DFT results

## C on O's site with added H near the interface of amorphous Al2O3 on β-Ga2O3(-201), depth 0.8 Å in β-Ga2O3 (from interface 1)
HISS results
remark: one site in one model; a metastable level in HSE06; the same calculation in HSE06 missed its lab check
ε(0/-1) − E_VBM(β-Ga2O3): 2.96 eV

## O vacancy with added H near the interface of amorphous SiO2 on β-Ga2O3(-201), depth 1.0 Å in β-Ga2O3 (from interface 1)
HISS results
remark: one site in one model; a metastable level in HSE06; the passivant doesn't stay bonded at the defect; an unsure charge correction; its depth differs with its charge; the same calculation in HSE06 missed its lab check
ε(+3/+2) − E_VBM(β-Ga2O3): 5.33 eV